First-principles data

isolated neutral Mo–Pb atom pair, lowest-energy state found, classical scattering from the repulsive branch, as a function of c.m. collision energy by scalar-relativistic LDA (remark: not checked against measurements) => momentum-transfer cross section (at 100 eV) 5.68 Å², momentum-transfer cross section (at 300 eV) 3.63 Å², momentum-transfer cross section (at 1000 eV) 2.09 Å², momentum-transfer cross section (at 3000 eV) 1.17 Å²
reaction H2* → 2 H* on Ir(111) precovered with 1.2 (MeCp) per nm², surface cell area 1.61 nm² by rev-vdW-DF2 (remark: this method missed its lab check on clean surfaces' barriers; a stray imaginary mode, so a lower structure may lie near; the saddle is mainly another motion than the bond's breaking) => activation barrier from the adsorbed reactant 0.14 eV, reverse activation barrier from the separately adsorbed products 0.91 eV, energy of the transition state relative to the gas-phase reactant 0.06 eV
the gas-phase reaction BMe2(NHtBu) → BMe2(NH2) + Me2C=CH2 by transition-state theory on CCSD(T)//PBE0-D3(BJ) (remark: not checked against measurements) => log10 of the high-pressure rate constant in s⁻¹ (200 °C) -24.1, log10 of the high-pressure rate constant in s⁻¹ (300 °C) -17.4, log10 of the high-pressure rate constant in s⁻¹ (400 °C) -12.7
an O vacancy near the interface of amorphous HfO2 on amorphous In2O3, 1.6 Å into the amorphous In2O3 from interface 2, total charge +1, reaction: H in the O vacancy → the vacancy + H on a nearby anion by HSE06 + transition-state theory with a kT/h prefactor (remark: one path at one site in one model; an end point may not be fully relaxed; the products have a lower arrangement; not checked against measurements) => log10 of the zero-point-corrected reverse rate per second (at 125 °C) 7.6, log10 of the zero-point-corrected reverse rate per second (at 400 °C) 10.0
α-Al2O3 (R-3c), Si on Al's site next to a vacancy of Al, charge 0, spin 1, about C1 symmetry, nucleus: Si with 6 O at 1.75 to 1.88 Å, part of the defect, 3.8 Å from the atom with the most spin by PBEsol on HSE06 geometries (remark: the isotropic part lacks core polarization) => isotropic ²⁹Si hyperfine coupling a 0.99 MHz, axial ²⁹Si hyperfine coupling b (A∥ = a + 2b) -0.14 MHz
oxygen interstitial (O_i) in amorphous In2O3, site that at defect charge 0 hosts a peroxo group, with three O–In bonds of 2.17, 2.46 and 2.46 Å from one O and two of 2.12 and 2.22 Å from the other by DFT (r2SCAN) (remark: a learned potential made the glass; not checked against measurements, and a related check on crystals missed; the RPA puts such levels lower in energy; one site in one model; includes a lasting rearrangement of the glass) => transition level below conduction band (0/-2) 0.36 eV
single As-for-Co substitution 0.2 Å under the mixed Al–Co termination of CoAl(110), off-site relaxation of As by rev-vdW-DF2 (remark: this method missed its lab check on pure metals) => substitution energy (As taken from gaseous AsH3 minus 3/2 H2, Co returned to ferromagnetic solid Co) -0.99 eV, segregation energy (from the like site 4.1 Å deep, negative if this site is favored) -3.21 eV
breakup of surface-bound CH2CC into an adsorbed CHCC fragment and one hydrogen adatom on the scandium/silicon-terminated (010) face of ScSi (c the shortest axis, b the longest) by harmonic transition-state theory on rev-vdW-DF2 (remark: this method missed its lab check on barriers; the program warned about an electronic state) => log10 of the backward rate constant in s⁻¹ (300 °C, per site at unit coverages) 4.1
bare copper(111), RuO4 adsorbed on a full inhibitor layer of 1,3-dimethylimidazol-2-ylidene (bound by IMe → C5H7N2* + ½ H2; 3.4 per nm²), less one molecule per cell,, 1.48 nm² surface unit cell, gas-phase pressure of 10 Pa by transition-state theory on rev-vdW-DF2//r²SCAN+rVV10 (remark: not checked against measurements; the inhibitors move aside, over an unknown barrier; with estimated vibrations) => log10 of the equilibrium fractional coverage by the intact molecule, ignoring reactions (250 °C) 0.0
hexagonal Ru (P6_3/mmc), free-standing [0001] NW (diameter 1.22 nm), 37 atoms per unit cell by PBEsol on rescaled r²SCAN geometries (remark: functionals differ widely on its moments; another spin state competes) => largest atomic magnetic moment 0.55 μB, lowest atomic magnetic moment (negative if opposed to the largest) -0.54 μB, net sum of the atomic magnetic moments (per 37-atom cell) 0.39 μB
fragmentation of adsorbed Al(CH3)ClF into AlClF and CH3 adspecies on Al-terminated Al3Ta(110) by optB88-vdW//rev-vdW-DF2 (remark: this method puts whole depositions too far uphill) => reaction energy (each species adsorbed separately) 0.73 eV
hydrogenated amorphous silicon carbide (a-SiC:H, 42 at.% H, Si40C44H60 cell), reaction Si-H + H2O → Si-OH + H2 of one molecule with one Si-H bond, averaged over 3 representative bonds by r²SCAN on r²SCAN+rVV10 geometries (remark: the same calculation in r2SCAN+rVV10 missed its lab check on reaction energies; the glass is a bond-switching model) => reaction energy (from the free gas and the empty glass, with the by-product removed to the gas, negative if favourable) -0.67 eV
the gas-phase reaction Ta2I10 → 2 TaI5 by RPBE//PBE0-D3(BJ) (remark: not checked against measurements) => dissociation enthalpy at 298 K -31.0 kJ/mol
hexagonal GaN, Ca interstitial migration, path: the lowest for long-range travel within one plane, charge +2 by DFT (PBEsol) (remark: not checked against measurements) => migration barrier 1.36 eV, migration volume (positive if pressure raises the barrier) 1.9 Å³, slope of the migration barrier with tensile biaxial strain in the (001) plane 210 meV/%, slope of the migration barrier with tensile strain under uniaxial stress along [100] (minimum over orientations) 70 meV/%, slope of the migration barrier with tensile strain under uniaxial stress along [100] (maximum over orientations) 71 meV/%
GaN:Ge (P63mc, [Ge] = 2.7×10²¹ cm⁻³, 6.25% of N sites), periodic dopants in the neutral charge state, lattice vectors of the r2SCAN-relaxed undoped host, spin-orbit effects omitted by LAK on r²SCAN geometries (remark: not checked against measurements; the valence band edge is ill-defined) => theoretical mean energy of the lowest minority-spin Ge p level in the gap (above the valence band edge) 0.63 eV, theoretical bottom of the lowest minority-spin Ge p level in the gap (above the valence band edge) -0.18 eV, theoretical top of the lowest minority-spin Ge p level in the gap (above the valence band edge) 1.12 eV, filling of the lowest minority-spin Ge p level in the gap 100 %, share on Ge of the lowest minority-spin Ge p level in the gap 31 %
NH2/NH-terminated β-Si3N4(0001) (6.0 NH2 nm⁻², 6.0 NH nm⁻²), band of the antisymmetric Si-N stretch of N bonded to Hf and two Si (one mode per cell) at the reacting site before the step N-HfCl3* + NH3 → N-HfCl2(NH2)* + HCl (earlier: HfCl4 binds at N-H and loses Cl as HCl), cell area 1.5 nm² by rev-vdW-DF2 (remark: not checked against measurements) => infrared intensity (per cell, field normal to the surface) 56 km/mol